ωB97M-V/SMD//B3LYP-D4 with no outer waters gives [MnF3(H2O)3]⁰(aq) (OC-6 geometry, quintet) an intrinsic atomic orbital charge on Mn of 1.76 e, a mean intrinsic atomic orbital charge per F ligand of -0.69 e, a mean intrinsic atomic orbital charge per water ligand of 0.10 e, an intrinsic atomic orbital charge on the most positive H of 0.443 e and a spin population on Mn of 3.79.

ωB97M-V/SMD//B3LYP-D4 with no outer waters gives aqueous [Mn(OH)(H2O)5]²⁺ (octahedral, quintet) an intrinsic atomic orbital charge on Mn of 1.71 e, an intrinsic atomic orbital charge on the hydroxide ligand of -0.42 e, a mean intrinsic atomic orbital charge per water ligand of 0.14 e, an intrinsic atomic orbital charge on the most positive H of 0.454 e and a spin population on Mn of 3.88.

ωB97M-V/SMD//B3LYP-D4 with no outer waters predicts that [Mn(NH3)6]³⁺(aq) (OC-6 geometry, quintet) has an intrinsic atomic orbital charge on Mn of 1.65 e, a mean intrinsic atomic orbital charge per ammonia ligand of 0.22 e, an intrinsic atomic orbital charge on the most positive H of 0.360 e and a spin population on Mn of 3.98.

ωB97M-V/SMD//B3LYP-D4 with no outer waters gives [Mn(NH3)4(H2O)2]³⁺(aq) (OC-6 geometry, quintet) an intrinsic atomic orbital charge on Mn of 1.67 e, a mean intrinsic atomic orbital charge per ammonia ligand of 0.28 e, a mean intrinsic atomic orbital charge per water ligand of 0.09 e, an intrinsic atomic orbital charge on the most positive H of 0.439 e and a spin population on Mn of 4.03.

ωB97M-V/SMD//B3LYP-D4 with no outer waters predicts that the aqueous species MnCl2(OH)(H2O)⁻ (tetrahedral, sextet) has an intrinsic atomic orbital charge on Mn of 1.32 e, a mean intrinsic atomic orbital charge per Cl ligand of -0.80 e, an intrinsic atomic orbital charge on the water ligand of 0.08 e, an intrinsic atomic orbital charge on the hydroxide ligand of -0.80 e, an intrinsic atomic orbital charge on the most positive H of 0.434 e and a spin population on Mn of 4.75.